Simulation summary

crystal, system, theory, remark, axial ⁹⁹Tc hyperfine coupling b (A∥ = a + 2b) [MHz]
m-zirconia, "Tc substitutional on Zr, charge +2, spin 1/2, about C1 symmetry, nucleus: Tc with 7 O at 1.81 to 2.34 Å, part of the defect and with the most spin", DFT-HSE06, "transition-metal guests' couplings missed their lab check; the orbital term is left out, and may be large", 136